Simulation summary

[HSE06 (relaxed in HSE06) + transition-state theory with r2SCAN prefactors] a-InGaZnO4 containing one V_O (cooling rate = 3 K/ps), 168-atom model no. 2 (remark: a learned potential made the glass; not checked against measurements; corrected for the glass's own relaxation): log10 D_eff [cm²/s] (T = 100 °C, EF = CBM, trapping at q = 0) = -20.3, log10 D_eff [cm²/s] (T = 200 °C, EF = CBM, trapping at q = 0) = -15.9, log10 D_eff [cm²/s] (T = 300 °C, EF = CBM, trapping at q = 0) = -13.0, log10 D_eff [cm²/s] (T = 400 °C, EF = CBM, trapping at q = 0) = -11.0